DFT results

- alpha-quartz O2Si, S–vacancy complex (S_O–V_O), overall spin moment 1 μB when the defect charge is -1, 0 μB when it is -2, metastable arrangement when it is -2: DFT-r2SCAN (remark: the same atoms are lower as another defect; one charge would lose its carrier to a band; this method missed its lab check) (-/2-) double acceptor level above the valence band 6.98 eV, (-/2-) double acceptor level below the conduction band -0.37 eV
- the gas-phase dissociation SiHBrI⁻ → SiHBr⁻ + I: ωB97M-V//ωB97X-D3(BJ) (remark: not checked against measurements) dissociation energy (T = 0 K) 3.28 eV
- gaseous RuH3, name: ruthenium trihydride: PBE0-D3(BJ)//ωB97X-D3(BJ) (remark: not checked against measurements; a ground state's spin is unsure) adiabatic EA 0.93 eV, vertical detachment energy (VDE) of the anion 0.92 eV
- hydroxylated monoclinic ZrO2(001), with 7.5 bridging OH per nm², reaction O-H* + Hf(NEtMe)4 → O-Hf(NEtMe)3* + HNEtMe (first ligand exchange), 1.07 nm² cell: r2SCAN+rVV10 (remark: this method missed its lab check on barriers) overall kinetic barrier (largest E_later − E_earlier over all pairs of states, counting desorption) 1.01 eV
- aqueous cleavage of the Si-H bond of Si(BH3⁻)(SiH3)(OH)-H (a cluster model of silicon with boron) by OH⁻, 3 additional explicit water molecules, 1 M etchant, associative mechanism: ωB97M-V/SMD//B3LYP-D4 (remark: this method missed its lab check; continuum solvation is poor at so high a charge) gas-phase electronic component of the free-energy barrier at 25 °C 246.1 kJ/mol, continuum solvation contribution to ΔG‡ at 25 °C -233.5 kJ/mol, vibrational zero-point term in the activation Gibbs energy at T = 25 °C 6.8 kJ/mol, thermal enthalpy part of the Gibbs energy barrier at 25 °C -3.5 kJ/mol, entropic contribution (−TΔS‡) to the Gibbs free energy of activation at 25 °C 60.1 kJ/mol
- surface site with coordination number 5 on α-AlF3(01-12), reaction Al* + 3 F* + 3 HNMe2(g) → Al vacancy + Al(NMe2)3(g) + 3 HF(g) at a top Al atom (originally bonded to 5 F), A = 1.92 nm² per surface cell: HSE06-D3(BJ)//r2SCAN+rVV10 (remark: r2SCAN+rVV10 missed its lab check on which materials etch) energy change of the overall reaction per etched atom 8.21 eV
- B12Zr (space group Fm-3m, no. 225), r2SCAN-relaxed structure: PBEsol + Boltzmann transport with a constant relaxation time (remark: the same calculation in r2SCAN missed its lab check on Hall coefficients for a constant mean free path) 295 K ordinary Hall coeff. (low field, − for electrons, + for holes) -2.44 ×10⁻¹⁰ m³/C
- phosphorus-doped oxide (PSG) with 1 P per 8 Si (Si32P4O74 cell), reaction P=O + H2O → P(OH)-OH of one molecule with one P=O bond, one typical 1.45 Å bond, attacked P center with r_P–O = 1.45/1.55/1.55/1.59 Å, O of P=O coordinated by 1 P: r2SCAN on r2SCAN+rVV10 geometries (remark: not checked against measurements; the glass is a bond-switching model) pre-reactive complex energy relative to the separated reactants (free molecule and empty glass) -0.38 eV
- dissociative electron ionisation of an isolated C2F3 molecule giving neutral CF2C, F⁺ and 2 outgoing electrons, parent molecule: trifluorovinyl radical: B2GP-PLYP-D3(BJ)//ωB97X-D3(BJ) (remark: not checked against measurements) thermochemical reaction threshold ΔE(0 K) 21.86 eV
- In-Ga-Zn oxide (amorphous, 3:1:1 metal atomic ratio), nearest metal to an H on metal at an O vacancy holding two H (charge 0): r2SCAN ΔSCF (remark: not checked against measurements; a learned potential made the glass) mean Zn 2p core-level binding-energy shift over 4 Zn sites (relative to the Zn mean in the defect-free film) 0.14 eV, lowest Zn 2p binding energy shift among 4 Zn sites with respect to the Zn average in the defect-free film -0.21 eV, Zn 2p core-level binding energy shift relative to the Zn average in the defect-free film (maximum over 4 sites where the atom is Zn) 0.50 eV, Zn 2p ΔBE spread (1σ over the 4 selected sites that are Zn) 0.31 eV
- amorphous Si3N4 with 4.3 NH2 and 4.3 NH per 100 Å² of surface, reaction Mo(CO)6 → MoC6O6(NH2)* (in which the surface's Si-N bond parts, with what it took from the surface in brackets) at a full inhibitor layer of pivalic acid (bound by tBuCOOH + NH2* → C5H9O2* + NH3; 3.4 per nm²), less one molecule per cell,, A = 1.16 nm², P = 10 Pa: transition-state theory on rev-vdW-DF2//r2SCAN+rVV10 (remark: not checked against measurements; its edge-sharing tetrahedra may be unusually reactive; one patch of a glass that a learned potential made; the product can fall back, so it assumes a further step that takes 1 s; the slab has a lower form; with estimated vibrations) log10(net TOF / s⁻¹) at 150 °C, without competing reactions -24.2, log10(net TOF / s⁻¹) at 250 °C, without competing reactions -21.3, log10(net TOF / s⁻¹) at 350 °C, without competing reactions -20.0
- Σ13 (431)[-111] symmetric tilt grain boundary in diamond-cubic C: DFT-PBEsol (remark: not checked against measurements) separation energy 7.74 J/m²